DFT results

According to HSE06//r²SCAN+rVV10, a rearranged form of α-cristobalite SiO2(101) with NH2, after replacing 3.7 NH2 per nm² by F (1.63 nm² cell) (remark: the surface is metastable, as it has a lower form) has a highest occupied level of the slab's upper half (relative to vacuum) of -8.00 eV and a lowest unoccupied level of the slab's upper half (relative to vacuum) of -1.49 eV.

According to HSE06//r²SCAN+rVV10, a restructured bare (001) surface of monoclinic ZrO2 following exchange of 2.8 oxygen atoms per nm² for 2 Br apiece (1.07 nm² cell) (remark: a rebuilt layer, which a real surface needn't reach) has a highest occupied level of the slab's upper half (relative to vacuum) of -8.02 eV and a lowest unoccupied level of the slab's upper half (relative to vacuum) of -3.62 eV.

According to HSE06//r²SCAN+rVV10, hydroxylated bixbyite Y2O3(111) [3.1 bridging OH nm⁻², 2.1 OH nm⁻² → Br] (1.94 nm² cell) has a highest occupied level of the slab's upper half (relative to vacuum) of -7.22 eV and a lowest unoccupied level of the slab's upper half (relative to vacuum) of -1.80 eV.

At the r²SCAN+rVV10 level, Si(111) slab with Cl surface coverage of 2.6 atoms per square nanometre, built from the bare (2×2) surface with adatoms and rest atoms (1.53 nm² cell) (remark: a rebuilt layer, which a real surface needn't reach; this method missed its lab check on level shifts) shows a highest occupied level of the slab's upper half (relative to vacuum) of -5.08 eV and a lowest unoccupied level of the slab's upper half (relative to vacuum) of -4.47 eV.